Q: What does GGA-PBE give for the (111) surface of fluorite-type PtAl2 (Fm-3m) (3.4 Å film)?
A: The electronic DOS in a window of about ±0.2 eV centered on the Fermi energy is 0.548 states/eV per atom.